We ran r2SCAN+rVV10 on Bi4InSe7 [P-3m1, trigonal] and found that its elastic shear modulus is 14 GPa and its elastic modulus is 37 GPa.
When the Ti2Si(332) surface [I4/mcm, tetragonal] is calculated with PBEsol, the γ_surf is 2.48 J m⁻².
We ran Ziman's formula (on r2SCAN's electron-phonon coupling, with PBEsol's spin-orbit correction) on Ta4N5 [I4/m, tetragonal] and found that its temperature coefficient of the phonon-limited resistivity at 300 K is 0.360 % per K.
We ran r2SCAN on LaCuAl3 [I4mm, tetragonal] and found that its magnetization M is 0.00 μB/atom.